amorphous SiO2 with a surface OH concentration of 4.1 × 10¹⁴ cm⁻², etch step (*O)2SiF2 + MeOH(g) → (*O)SiF2(OCH3) + *OH (MeOH breaking the Si-O back bond; once the site has reacted with 1 HF), at the Si that starts bonded to F at 1.57, F at 1.58, O at 1.59 and O at 1.61 Å, whose 1.61 Å bond breaks, 1.45 nm² cell by HSE06-D3(BJ)//r2SCAN+rVV10 with a CCSD(T) cluster correction (remark: not checked against measurements; one patch of a glass that a learned potential made; one site of one small amorphous model; the surface is metastable, as it has a lower form) => adsorption energy before reaction (negative if bound) -0.84 eV, reaction energy (from the separated reactants to the product) -0.33 eV
Si(100)-(2×1) slab fully F-capped at the dimers, one F per dimer atom, etch step F2(g) → F (on a further Si and a further Si) + F (on the site's own Si), with the surface's Si-Si parted (the first reaction of F2 near the Si-Ge back bond of (*Ge)2SiF2; once the site has reacted with 1 F2; Ge in place of three of the site's Si neighbours), 1.18 nm² cell by rev-vdW-DF2//r2SCAN+rVV10 (remark: not checked against measurements) => adsorption energy before reaction (negative if bound) -0.10 eV, reaction energy (from the separated reactants to the product) -5.90 eV
Cl/Ge(110), reaction SiCl2(g) + Cl* → SiCl3* (insertion in a surface bond) at a surface Ge atom, 1.36 nm² cell by ωB97M-V//r2SCAN+rVV10 with a CCSD(T) cluster correction (remark: not checked against measurements; includes the strain of a crowded layer) => adsorption energy before reaction (negative if bound) -0.39 eV, reaction energy (from the separated reactants to the product) -1.67 eV
otherwise H-saturated Si(001)(2×1), reaction Si2H6(g) → SiH3* + SiH3* (dissociative adsorption; SiH3 goes to the Si atom and SiH3 to the Ge atom) at the two atoms of one dimer (bare Si and bare Ge), 2.36 nm² cell by ωB97M-V//r2SCAN+rVV10 (remark: not checked against measurements) => adsorption energy before reaction (negative if bound) -0.64 eV, reaction energy (from the separated reactants to the product) -2.55 eV
β-phase Si3N4(0001) with surface group densities of 6.0 nm⁻² (NH2) and 6.0 nm⁻² (NH), reaction N-H* + SiPh(OMe)3 → N-SiPh(OMe)2* + MeOH (first ligand exchange), 1.50 nm² cell by RPBE//r2SCAN+rVV10 (remark: not checked against measurements) => adsorption energy before reaction (negative if bound) 0.30 eV, reaction energy (from the separated reactants to the separated products) 0.62 eV, reaction energy (from the separated reactants to the separated products, at the best site found) 0.69 eV, reaction energy (from the separated reactants to the adsorbed products, before desorption) 0.67 eV, desorption energy of the gaseous product -0.05 eV
amorphous InGaZnO4 with 6.9 × 10¹⁴ OH groups/cm², reaction O-H* + SiHCl3 → O-SiHCl2* + HCl (first ligand exchange), 1.16 nm² cell by HSE06-D3(BJ)//r2SCAN+rVV10 (remark: not checked against measurements; includes a rearrangement of the surface; one patch of a glass that a learned potential made; other bonds change too) => adsorption energy before reaction (negative if bound) -1.35 eV